Simulation summary

Compound; Symmetry; System; Method; Remark; Result
PtTiS3Se; Cm, No. 8; neutral V_Pt, 36-atom supercell, elemental reference states; LDA; doubtful: it includes the strain energy of another functional's geometry; defect formation energy 2.84 eV
CaC2-type barium peroxide; -; Al_O, on 1 of 32 sublattice sites; r²SCAN+rVV10; -; "net spin moment of the cell 0.926 μB; largest spin moment on one atom 0.042 μB"
NbBa3NaO6; R-3c, No. 167; neutral Ba_i, 44-atom supercell; r²SCAN; -; largest shift of a host atom 0.876 Å
CoLaBN; P4/nmm, No. 129; C_B, on 1 of 8 sublattice sites; AM05; -; density of states within about 0.4 eV of the Fermi level 0.256 states/eV per atom